DFT results

PBE0-D3(BJ) run on gas-phase reaction GeH3(OEt) → GeH3 + OEt (remark: not checked against measurements) finished: bond dissociation enthalpy at 298 K = 341.4 kJ/mol, reaction entropy at 298 K and 1 bar = 174 J/(mol K)
ωB97M-V//ωB97X-D3(BJ) run on capture of a free electron by vapor-phase GeCl3(OSiH3) with dissociation to GeCl3⁻ + SiH3O (remark: not checked against measurements) finished: thermochemical threshold energy at 0 K = 0.40 eV
CCSD(T)//PBE0-D3(BJ) run on the gas-phase reaction Pb(NH2)4 → Pb(NH2)3 + NH2 (remark: not checked against measurements) finished: bond dissociation enthalpy at 298 K = 204.1 kJ/mol
rev-vdW-DF2//r2SCAN+rVV10 run on amorphous Si3N4 surface with 4.3 NH2 nm⁻² and 4.3 NH nm⁻², reaction N-H* + SiH3(NSi2H6) → N-SiH2(NSi2H6)* + H2, 1.16 nm² cell (remark: r2SCAN+rVV10 missed its lab check on barriers; a lower path may exist; an unconfirmed saddle; its edge-sharing tetrahedra may be unusually reactive; one patch of a glass that a learned potential made; the slab has a lower form) finished: activation barrier (from the adsorbed state) = 0.97 eV, transition-state energy (relative to the separated reactants) = 0.34 eV
harmonic transition-state theory on optB88-vdW//rev-vdW-DF2 run on SiHI(a) → SiI(a) + H(a) on the Si-terminated (112) face of the tetragonal polymorph of MoSi2 (remark: the same calculation in rev-vdW-DF2 missed its lab check on barriers; the surface itself rearranges) finished: log10 of the forward rate constant in s⁻¹ (200 °C) = 6.8, log10 of the forward rate constant in s⁻¹ (300 °C) = 7.9, log10 of the forward rate constant in s⁻¹ (400 °C) = 8.6, log10 of the backward rate constant in s⁻¹ (300 °C, per site at unit coverages) = 6.8
rev-vdW-DF2 run on dissociation of an adsorbed C6 chain into 2 adsorbed CCC fragments on the Si-terminated Mo3Si(110) surface, chain-C6: a chain of bare carbon atoms (remark: not checked against measurements) finished: reaction energy (each species adsorbed separately) = 0.80 eV
detailed balance with unit sticking on rev-vdW-DF2 run on Hdmap adsorbed on Al-terminated θ-CuAl2(001), Hdmap: 1-dimethylamino-2-propanol (remark: this method missed its lab check on binding energies) finished: log10 of the desorption rate constant in s⁻¹ (200 °C) = 6.0, log10 of the desorption rate constant in s⁻¹ (300 °C) = 8.2, log10 of the desorption rate constant in s⁻¹ (400 °C) = 9.7
rev-vdW-DF2 run on Ru(cyclo[C(CH2CH3)CCHCHCH])(EtCp) adsorbed on Ru(10-15) finished: shortest bond from adsorbate Ru to surface Ru = 2.54 Å, shortest bond from adsorbate C to surface Ru = 2.15 Å, longest C-C bond length within the adsorbate = 1.54 Å, longest Ru-C bond length within the adsorbate = 2.23 Å
ωB97M-V/SMD//B3LYP-D4 run on transition state in the aqueous oxidation of the Ge-Ge bond of GeH2(GeH3)-GeH3 (a cluster model of germanium) by peracetic acid, 3 further explicit waters, etchant at 1 mol/L, one-step oxidation; at this point: 2 Ge-O bonds form, Ge-Ge breaks and O-O breaks (remark: probably too high, as this functional overestimates saddles with a long O-O bond) finished: Ge-Ge Wiberg bond order (bond to the leaving group) = 0.73, intrinsic atomic orbital charge on the central Ge = 0.21 e, intrinsic atomic orbital charge on the leaving Ge = 0.39 e, Ge-O Wiberg bond order (forming bond) = 0.17
HSE06 + one-dimensional multiphonon theory run on InGaZnO4 [P2/m], vacancy of Ga next to a vacancy of O, with its cations ordered, on the O site with 2 Ga + 2 Zn neighbours at a mean 1.99 Å, net spin 2 μB at charge +1 and 1 μB at charge 0 (remark: one charge is never the lowest (negative U); the carrier changes its orbital on the way; near or past the s-wave limit, so it only shows fast capture; such values missed their lab check badly, and real capture can be far faster) finished: direct multiphonon capture cross-section at 300 K (hole capture at charge 0) = 2.5e-14 cm², direct multiphonon capture cross-section at 150 K (hole capture at charge 0) = 3.9e-14 cm², direct multiphonon capture cross-section at 450 K (hole capture at charge 0) = 1.8e-14 cm², direct multiphonon capture coefficient at 300 K (hole capture at charge 0) = 2e-07 cm³/s, activation energy of the capture cross-section near 300 K (hole capture at charge 0) = -0.02 eV
r2SCAN meta-GGA run on tantalum chromium boride Ta2CrB2 [P4/mbm], r2SCAN structure finished: ballistic conductance per area (across the (001) plane) = 0.301 ×10¹⁵ S/m², ballistic conductance per area (across the (100) plane) = 0.216 ×10¹⁵ S/m², ballistic conductance per area (across the (110) plane) = 0.225 ×10¹⁵ S/m², ballistic conductance per area (across the (101) plane) = 0.294 ×10¹⁵ S/m², ballistic conductance per area (across the (111) plane) = 0.289 ×10¹⁵ S/m²
r2SCAN+rVV10//rev-vdW-DF2 run on the reaction CH3NH* → CH3N* + H* on N-terminated ε-TaN(10-11) (remark: not checked against measurements) finished: reaction energy (each species adsorbed separately) = -0.75 eV
PBEsol ΔSCF on HSE06 geometries run on amorphous La2O3 on amorphous SiO2, Si atom (bonded to 4 O at 1.58 to 1.68 Å; 0.1 Å into the amorphous La2O3 from the interface) in a stack (remark: atoms' shifts narrowly missed their lab check; one small model of the interface; the frozen core made Si's shifts 12% too large in test molecules; includes this model's interface dipole) finished: core-level Si 2p binding-energy shift (relative to the mean line inside the amorphous SiO2) = -2.19 eV, initial-state part of the Si 2p shift (relative to the mean line inside the amorphous SiO2) = -1.67 eV, final-state (screening) part of the Si 2p shift (relative to the mean line inside the amorphous SiO2) = -0.52 eV
r2SCAN+rVV10 run on free-standing (111) slab of polar orthorhombic (Pca21) Hf0.5Zr0.5O2 with 5 cation layers, polar axis c, Hf and Zr in alternate planes, at -3% biaxial strain, bare, faces named by its polarization as cut (remark: not checked against measurements; the film left that phase as it relaxed, and what it became depends on the search) finished: excess stress per face along the cell's 6.93 Å edge (positive if tensile) = 9.36 N/m, excess stress per face perpendicular to the cell's 6.93 Å edge (positive if tensile) = 14.11 N/m, magnitude of the shear excess stress per face along the cell's 6.93 Å edge = 0.60 N/m
HSE06 on r2SCAN geometries run on P6₃mc phase of ZnO with 2.08% of its zinc atoms replaced by gallium (8.8×10²⁰ cm⁻³), periodic array of neutral dopants, at the undoped r2SCAN lattice, no spin-orbit coupling (remark: this method missed its lab check) finished: rise of the absorption edge (undoped host with as many electrons in rigid bands) = 1.134 eV, optical effective mass (undoped host with as many electrons in rigid bands) = 0.419 m_e, unscreened plasma energy (undoped host with as many electrons in rigid bands) = 1.70 eV
ωB97M-V/SMD//B3LYP-D4 run on reaction Si(OH)3-OGa(OH)2(H2O) + HF + H3O⁺ (aqueous Si–O cleavage, Ga silicate cluster model), 3 further explicit waters, etchant at 1 mol/L, its parts already together, associative path (remark: this method missed its lab check; includes the metal's uptake of water; the metal may hold too few waters; forms with a further bridge, which can be much lower, were left out) finished: electronic energy of the third intermediate relative to the separated reactants (adduct) = -76.4 kJ/mol, electronic energy of the fourth transition state relative to the separated reactants (H transfer) = -74.3 kJ/mol, electronic energy of the fourth intermediate relative to the separated reactants (adduct) = -102.6 kJ/mol, electronic energy of the fifth transition state relative to the separated reactants (Si-O breaks) = -82.1 kJ/mol, electronic energy of the product complex relative to the separated reactants = -115.9 kJ/mol